Formula & Space group & Method & Remark & ΔH$_{mix}$ relative to TaC (Fm$\bar{3}$m) and TaO (Fm$\bar{3}$m) [meV/atom] \\
\hline
Ta2CO & P4/mmm & PBEsol & doubtful: the cell and its end members may not have kept one structure & -50.67 \\